I4/mmm In(101) on Pm-3m CsPbCl3(100) was studied in r²SCAN+rVV10 (remark: this method failed a lab check: work of separation), where its ideal work of separation equals 0.360 J/m².
Within r²SCAN+rVV10, a TiO2(101) [P4_2/mnm]/SnS(100) stack, lattice match 2 is found to have an ideal work of separation of 0.356 J/m², a shortest nearest-neighbor distance across the interface of 2.75 Å and an interface dipole of 0.115 eV.
a ZnO(11-20)/NaNO3(10-11) stack was studied in r²SCAN+rVV10, where its ideal work of separation equals 0.522 J/m², its shortest nearest-neighbor distance across the interface equals 2.07 Å and its interface dipole equals 1.50 eV.
a CaMg2N2(0001)/rhombohedral Al2O3(0001) stack was studied in r²SCAN+rVV10, where its ideal work of separation equals 2.14 J/m², its shortest nearest-neighbor distance across the interface equals 1.84 Å and its interface dipole equals 0.796 eV.
Within r²SCAN+rVV10, a CsF(110)/Te2SO7(010) stack is found to have an ideal work of separation of 0.104 J/m², a shortest nearest-neighbor distance across the interface of 3.10 Å and an interface dipole of -0.0829 eV.
a RuO2(100)/AlSb(110) stack was studied in r²SCAN+rVV10 (remark: this method failed a lab check: work of separation), where its ideal work of separation equals 1.81 J/m².
a PbI2(0001) [4H polytype]/Ag2SiS3(10-1) stack was studied in r²SCAN+rVV10, where its ideal work of separation equals 0.166 J/m², its shortest nearest-neighbor distance across the interface equals 3.00 Å and its interface dipole equals -0.358 eV.
Within r²SCAN+rVV10, a BeF2(10-11)/KrF2(211) stack is found to have an ideal work of separation of 0.357 J/m², a shortest nearest-neighbor distance across the interface of 1.63 Å and an interface dipole of 1.91 eV.
Fm-3m ThO2(111) on P63/mmc InSe(0001) was studied in r²SCAN+rVV10, where its ideal work of separation equals 0.451 J/m², its shortest nearest-neighbor distance across the interface equals 3.40 Å and its interface dipole equals 0.247 eV.
Within r²SCAN+rVV10, a SrCl2(111)/rhombohedral MoS2(0001) stack is found to have an ideal work of separation of 0.198 J/m², a shortest nearest-neighbor distance across the interface of 3.30 Å and an interface dipole of -0.00970 eV.
a ZrC(100)/NiTe2(0001) stack was studied in r²SCAN+rVV10, where its ideal work of separation equals 0.870 J/m², its shortest nearest-neighbor distance across the interface equals 2.26 Å and its contact potential difference Φ(ZrC) − Φ(NiTe2) equals -0.516 eV.
W(110) on Nb2O5(100) (B-type pentoxide structure) was studied in r²SCAN+rVV10 (remark: this method failed a lab check: a work of adhesion's change between two substrates), where its ideal work of separation equals 2.41 J/m², its work of adhesion Wad (at most 2γ_metal) equals 2.41 J/m² and its contact angle equals 113 deg.